First-principles data

With RPBE-D3//r2SCAN+rVV10, we obtain for AlMe2Cl-adsorbed Ge(110) slab with one H atom on each top Ge atom (intact molecule, surface coverage 0.74 nm^-2) (remark: not checked against measurements) an adsorption energy (against half a free [AlMe2Cl]2 molecule) of 0.04 eV.
With transition-state theory on ωB97M-V//r2SCAN+rVV10, we obtain for the reaction O-H* + Ru(C6H6)(chd) → O-Ru(chd)(C6H6·H)* (Ru(C6H6)(chd) = (benzene)(1,3-cyclohexadiene)ruthenium) on methylated amorphous SiO2 (a model of SiOCH), with 2.8 Si-CH3 and 1.4 OH per nm² (1.45 nm² cell, gas at 10 Pa) (remark: r2SCAN+rVV10 missed its lab check on sticking probabilities; a higher saddle may lie on the way; a lower path may exist; one patch of a glass that a learned potential made; the slab may have a lower form; with estimated vibrations) a log10 of the rate constant of the reaction from the adsorbed state in s⁻¹ (250 °C) of -6.9.
Calculations on gaseous Ru(NH2)3 (name: triamidoruthenium) with ωB97M-V//ωB97X-D3(BJ) yield a change in the anion's energy on relaxing from the neutral's geometry of -0.02 eV.
Calculations on a single adatom of Co on the Ru(0001) substrate capped with one pseudomorphic Ni layer with transition-state theory on PBEsol (remark: not checked against measurements; it's partly embedded in the top layer; the added element's arrangement is assumed; the prefactor is assumed, and may be tenfold off) yield a rate per path of exchange with a surface atom (25 °C) of 370000 s⁻¹, a rate per path of exchange with a surface atom (100 °C) of 1e+07 s⁻¹, a rate per path of exchange with a surface atom (250 °C) of 4.2e+08 s⁻¹ and a rate per path of exchange with a surface atom (400 °C) of 3.4e+09 s⁻¹.
With RPBE//rev-vdW-DF2, we obtain for the reaction CHNH2* → CNH2* + H* on Hf/N-terminated HfN(100) (remark: not checked against measurements; the program warned about an electronic state) a reaction energy (each species adsorbed separately) of 0.49 eV.
With DD-r2SCAN, we obtain for Mn replacing B in cubic boron nitride (ground-state structure at each charge state q) (remark: not checked against measurements) a relaxation volume (charge -1, Fermi level at the valence band top) of 11.9 Å³, a relaxation volume (charge -1, Fermi level at the conduction band bottom) of 11.3 Å³, a slope of the formation energy with tensile biaxial strain in the (001) plane (charge -1, Fermi level at the valence band top) of -477 meV/% and a slope of the formation energy with tensile strain under uniaxial stress along [110] (charge -1, Fermi level at the valence band top) of -241 meV/%.
With r2SCAN+rVV10, we obtain for wurtzite AlN with 8.33% Zn and 8.33% Zr on the cation sublattice (fully relaxed Al40Zn4Zr4N48 supercell, one special quasi-random structure) a longitudinal sound speed along c at open circuit of 9.65 km/s.
With DFT (PBEsol), we obtain for the Σ77 (645)[11-2] symmetric tilt grain boundary in fcc Cu (remark: not checked against measurements) a work of separation of 2.78 J/m².
Calculations on the reaction CH3CC* + O* → CH2CC* + OH* on the Mo(110) surface with rev-vdW-DF2 (remark: this method missed its lab check) yield an activation barrier from the separately adsorbed reactants of 1.72 eV.
Calculations on As on O's site in monoclinic HfO2 (space group P21/c) (on the O site with 3 Hf neighbours at a mean 2.08 Å, net spin 0 μB at charge +5 and 1 μB at charge +4, in a metastable form at charge +4) with HISS (remark: it has rearranged away from the named sites; one charge is never the lowest (negative U); such values missed their lab check) yield a relaxation energy (charge +5, from the geometry of charge +4) of 2.55 eV, a Huang Rhys factor (charge +5, from the geometry of charge +4) of 61, an effective phonon energy (charge +5, along the +5/+4 configuration coordinate) of 39 meV, a relaxation energy (charge +4, from the geometry of charge +5) of 1.19 eV, a Huang Rhys factor (charge +4, from the geometry of charge +5) of 56 and an effective phonon energy (charge +4, along the +5/+4 configuration coordinate) of 17 meV.
With ωB97M-V/SMD//B3LYP-D4, we obtain for the third intermediate in the aqueous cleavage of the Si-O bond of Si(OH)3-OSn(OH)3 (a cluster model of a silicate of Sn) by water (helped by H3PO4) (3 further explicit waters, etchant at 1 mol/L, associative path; at this point: adduct) a Si-O Wiberg bond order (bond to the leaving group) of 0.44, an intrinsic atomic orbital charge on the central Si of 1.89 e and an intrinsic atomic orbital charge on the leaving O of -0.84 e.
Calculations on the aqueous conversion of [CeCl(H2O)7]³⁺ (square antiprismatic, singlet) to [CeCl(H2O)8]³⁺ (tricapped trigonal prismatic, singlet) (balanced by liquid water) with LC-ωPBE-D3(BJ)/SMD//B3LYP-D4 with no outer waters (remark: not checked against measurements) yield a standard Gibbs energy change at 25 °C of 5.7 kJ/mol.
With r2SCAN+rVV10, we obtain for the removal of one surface atom as H2O(g) on fluorinated wurtzite ZnO(0001), with 5.6 bridging F per nm², after adsorbing 5.5 HF per nm² (1.08 nm² cell) (remark: not checked against measurements; a rebuilt layer, which a real surface needn't reach; an upper bound; the polar slab has an unscreened field) a removal energy (at the easiest site found, with any ligands taken from the surface) of 2.50 eV.
Calculations on the gas-phase dissociation HMe-amd → CH3NCCH3 + NHMe (parent molecule: N,N'-dimethylacetamidine) with r2SCAN-D4//ωB97X-D3(BJ) (remark: not checked against measurements) yield a bond dissociation energy at 0 K of 3.63 eV.
Calculations on [VO2(H2PO4)(OH)]− in water (tetrahedral, singlet, ligand bound by 1 phosphoryl O, protonated at phosphoryl O ×2; ligand, in any protonation state: phosphate) with B3LYP-D4/C-PCM with no outer waters yield a O-H bond length of the most positive H of 0.973 Å, a zero-point energy of 152.2 kJ/mol and a coordination number of V of 4.
With r2SCAN meta-GGA, we obtain for a Zn atom (bonded to 4 O at 1.89 to 2.08 Å) in In-Ga-Zn oxide (amorphous, 2:2:1 metal atomic ratio) (melt-quench model no. 2, without defects) (remark: such values missed their lab check; a learned potential made the glass) a quadrupole coupling C_Q of ⁶⁷Zn of 23.0 MHz and a field-gradient asymmetry η of 0.42.
Calculations on an In atom (with a share of the trapped electrons; neighbours O at 2.04, 2.18, 2.19 and 2.50 Å; nearest metal Ga at 2.94 Å; 4.62 Å from the defect) at an O vacancy holding one H (charge -1; as H on metal; the missing O was bonded to 2 In and 2 Ga; nearest metals In at 2.0 Å, In at 2.3 Å, Ga at 2.3 Å, Ga at 2.3 Å and In at 2.9 Å) in amorphous In-Ga-Zn oxide (In:Ga:Zn = 3:2:1) with r2SCAN meta-GGA (remark: such values missed their lab check, which had only other elements; a learned potential made the glass; it may ionize in a larger cell; metals trap two of the electrons, and in HSE06 such forms are almost never as stable as charge +1) yield a quadrupole coupling C_Q of ¹¹⁵In of 258 MHz and a field-gradient asymmetry η of 0.54.
Calculations on the band of the rock of NH2 bonded to Al (mixed with the wag of NH2 bonded to Al; rock of NH3 bonded to Al; the highest in wavenumber of 3 such; 5 modes per cell) on AlN(0001), with NH2 on three in four of the top Al atoms and NH3 on the rest (1.0 nm² cell) with rev-vdW-DF2 (remark: the slab has an unscreened polarization field) yield a harmonic wavenumber (intensity-weighted mean) of 807 cm-1.
With ωB97X-D3(BJ), we obtain for gaseous Os(OH) (name: hydroxoosmium) a zero-point energy of 0.328 eV.
Calculations on the dissociative (e,2e) reaction of gas-phase VI3 leading to neutral VI2 and the I⁺ ion with r2SCAN-D4//ωB97X-D3(BJ) (remark: not checked against measurements; includes a large, rough spin-orbit shift) yield a thermochemical threshold energy at 0 K of 12.74 eV.
Calculations on butanethiol adsorbed on Co(0001) with 1 ML of H in fcc hollow sites (lateral cell area: 0.84 nm²) with r2SCAN+rVV10 yield a change in the cell's dipole moment on adsorption (positive if its positive end points outward) of -0.01 e Å, a change in work function on adsorption of 0.03 eV, a zero-point correction to the adsorption energy of 0.01 eV and a harmonic entropy of adsorption (250 °C, 1 bar) of -163 J/(mol K).
With HSE06 + Boltzmann transport with a constant relaxation time, we obtain for YZnGe (space group P63/mmc) (r2SCAN structure) (remark: the same calculation in r2SCAN missed its lab check on Hall coefficients for a constant mean free path; the mean Hall coefficient's sign depends on the scattering that is assumed) an ordinary weak-field Hall coefficient at 295 K (negative if electron-like) (field along a) of 0.012 ×10⁻¹⁰ m³/C, an ordinary weak-field Hall coefficient at 295 K (negative if electron-like) (field along c) of 3.10 ×10⁻¹⁰ m³/C and an ordinary weak-field Hall coefficient at 295 K (negative if electron-like) (averaged over directions) of 1.04 ×10⁻¹⁰ m³/C.
With r2SCAN+rVV10, we obtain for Pca21-phase Hf0.5Zr0.5O2 doped with 6.25% Y and 6.25% Sc (cation-site basis) and containing 3.12% compensating O vacancies (O-site basis) (stress-free, one Hf14Zr14Y2Sc2O62 SQS, homogeneous ferroelectric reversal along the tetragonal-mediated path) (remark: the polar phase is strongly distorted) a volume per cation site (at the transition state) of 33.74 Å³ and a theoretical band gap (at the transition state) of 4.2 eV.
Calculations on gaseous Co(MeCp) (name: (methylcyclopentadienyl)cobalt) with ωB97M-V//ωB97X-D3(BJ) yield a Co 4s share of the extra electron's orbital in the relaxed anion of 72 %, a share of the extra electron's orbital in the relaxed anion that lies outside the free atoms' occupied shells of 25 % and a root-mean-square radius of the extra electron's orbital in the relaxed anion of 2.4 Å.
With ωB97M-V//ωB97X-D3(BJ), we obtain for gas-phase bond cleavage in CoOF⁻ yielding CoF + O⁻ (remark: not checked against measurements; unsure, as CCSD(T) disagrees; a ground state's spin is unsure; spin-contaminated) a dissociation energy at 0 K of 5.42 eV.
Calculations on gaseous Zr(MeCp)2Me(OMe) (name: methoxo(methyl)bis(methylcyclopentadienyl)zirconium) with PBE0-D3(BJ)//ωB97X-D3(BJ) (remark: not checked against measurements) yield a vertical ionization energy of 7.57 eV and an adiabatic ionization energy of 7.25 eV.
With r2SCAN on HSE06 geometries, we obtain for a Si vacancy defect complexed with Cl replacing C in 4H-carborundum (4H polytype, charge +1, spin 1, on the hexagonal site of Si and the quasi-cubic site of C, about Cs symmetry, nucleus: Si with 4 C at 1.83 to 1.91 Å, 1.83 Å from the atom with the most spin, mean of 2 alike) a net spin on the atom (in its Voronoi cell) of -0.001 electrons.
With r2SCAN+rVV10, we obtain for one H2 molecule on freestanding O-doped porous graphene (pore of one missing six-atom ring, 6 substitutional O atoms at the rim) (at the maximum of the minimum-energy path through the sheet) a distance of its centre of mass from the sheet's mid-plane of 0.00 Å, a lateral distance of its centre of mass from the defect's centre of 0.00 Å, an acute angle between the molecule's axis and the sheet's normal of 87 degrees, a Bader charge of the molecule of 0.01 e, a shortest distance from the molecule's H to the sheet's O of 2.49 Å and a H-H bond length in the molecule of 0.741 Å.
With PBE0-D3(BJ), we obtain for the gas-phase reaction GeBr4 + H2O → GeBr3(OH) + HBr (remark: not checked against measurements) a reaction enthalpy at 298 K of 42.4 kJ/mol and a reaction entropy at 298 K and 1 bar of 24 J/(mol K).
With HSE06-D3(BJ)//r2SCAN+rVV10, we obtain for the reaction C2H2N3* + H* → triazole at a full inhibitor layer of 1,2,4-triazole (bound by triazole + OH* → C2H2N3* + H2O; 2.7 per nm²) on amorphous Al2O3 with 7.2×10¹⁴ OH/cm² (lateral cell area: 1.11 nm²) (remark: r2SCAN+rVV10 missed its lab check on layers' densities and losses; one patch of a glass that a learned potential made; the slab has a lower form) an activation barrier of 2.57 eV, a reaction energy (to the adsorbed products) of 1.09 eV, a reaction energy (to the separated products) of 2.99 eV and a desorption energy of the gaseous product of 1.90 eV.
Calculations on the reaction O-H* + SiMe3(NMe2) → O-SiMe3* + HNMe2 (SiMe3(NMe2) = (dimethylamino)trimethylsilane) on β-Si3N4(0001) with 6.0 × 10¹⁴ cm⁻² OH and 6.0 × 10¹⁴ cm⁻² NH (10 Pa gas pressure, 1.50 nm² cell) with transition-state theory on r2SCAN+rVV10 (remark: not checked against measurements; the slab has a lower form) yield a Arrhenius activation energy of desorption of the gaseous product (250 °C) of 0.38 eV, a log10 of the prefactor of desorption of the gaseous product in s⁻¹ (250 °C) of 16.3 and a log10 of the rate constant of desorption of the gaseous product in s⁻¹ (250 °C) of 12.6.
With r2SCAN on HSE06 geometries, we obtain for Fe replacing Ga in β-gallium sesquioxide (charge +1, spin 2, on the Ga site with 6 O at a mean 2.00 Å, about C1 symmetry, nucleus: O with 1 Fe at 1.87 Å and 2 Ga at 1.88 Å, 1.87 Å from the atom with the most spin) (remark: the ground state is unsure; in a test radical the isotropic part was over 25% off the all-electron value) an isotropic ¹⁷O hyperfine coupling a of -9.15 MHz and an axial ¹⁷O hyperfine coupling b (A∥ = a + 2b) of -2.94 MHz.